At the r²SCAN+U level, a (310) slab of Zn2VO(PO4)2 (space group I4cm) (O-terminated, with O, O and ZnOP beneath, from the bulk band edges) shows an EA of 4.5 eV. At the DFT (r2SCAN) level, a (10-10) slab of Gd3CdAlS7 (space group P63) (terminated by a half layer of Cd, with S beneath) shows an on-site magnetic moment μ of the outermost Gd atoms of 6.96 Bohr magnetons. According to r²SCAN+rVV10, a (100) slab of Sr2Bi3 (space group Pnna) (terminated by 2 Bi, with 2 Sr beneath) has an electron work function of 4.0 eV. According to DFT (r2SCAN), a H–F defect pair (H(i)–F(i)) in monoclinic ZrO2 (remark: F_i–H_i can rearrange into a lower defect; F_i can rearrange into a lower defect) has an E_bind for F(i)′ + H(i)^{•} → (F(i)-H(i))^{×} (isolated defects minus complex) of 0.60 eV and an E_bind for F(i)′ + H(i)′ → (F(i)-H(i))′′ (isolated defects minus complex) of -0.04 eV. According to r²SCAN with HSE06 band edges, Al on Be's site in HgBeS2 (space group I-42d) has a (+/0) thermodynamic transition level above the valence band edge of 2.48 eV and a (+/0) thermodynamic transition level below the conduction band edge of 0.02 eV. At the hybrid DFT (HSE06) level, a (01-18) slab of GaAlAsP (space group R3m) (GaAlAsP-terminated, with GaAlAsP beneath, from the bulk band edges) shows a VBM depth below vacuum of 5.7 eV. According to r²SCAN+rVV10 with HSE06 band edges, S-site Cl (ClS) in AsS2 (space group P21) (2a site at x = 0.32, y = 0.51, z = 0.44, growth conditions giving the lowest defect formation energy) has a charge-state +1 formation energy (EF at the VB maximum) of -0.04 eV, a charge-state 0 formation energy (EF at the VB maximum) of 1.31 eV and a charge-state -1 formation energy (EF at the VB maximum) of 2.18 eV. At the r²SCAN+rVV10 with HSE06 band edges level, P-site Si (SiP) in AsP (space group C2/m) (remark: further charges may be stable) shows a (+/0) thermodynamic transition level above the valence band edge of 0.08 eV and a (+/0) thermodynamic transition level below the conduction band edge of 0.19 eV. At the DFT (r2SCAN) level, a random substitutional alloy of Al0.75Sc0.25B2 (space group P6/mmm) shows a mean Al–B NN distance of 2.41 Å and a mean Sc–B NN distance of 2.45 Å. According to r²SCAN+rVV10, a random alloy of LaTe0.733Bi0.267 (space group Fm-3m) has a mixing enthalpy of -12.1 meV/atom, an Ω (regular solution model) of -0.124 eV per shared site, a density of 6.95 g cm⁻³ and a relative volume deviation from Vegard's law of 0.0 %. At the DFT (r2SCAN) level, the neutral Ga vacancy (VGa) in InGaN2 (space group I-42d) (in the gallium-rich limit) shows a defect formation energy of 7.2 eV. At the r²SCAN with HSE06 band edges level, the O self-interstitial (O(i)) in Rh2O3(II)-type In2O3 shows a no. of unpaired electrons for defect charge +2 of 0.00, a no. of unpaired electrons for defect charge +1 of 1 and a no. of unpaired electrons for defect charge 0 of 0.00.